First-principles data

crystal; system; functional; remark; out-of-plane polarization in the film's middle as a share of the bulk's [%]
short-circuited Mo(110)/Pca2_1-Hf0.5Zr0.5O2(001)/Mo(110) heterostructure; 8 cation planes thick, ordered alloy, bcc Mo strained to fit the film, abrupt single-domain model, polarization counted from cubic fluorite, with Mo in place of all the outermost cations and 1 O added for each outermost cation at its top interface, polarized toward the top interface; r2SCAN+rVV10; not checked against measurements; 110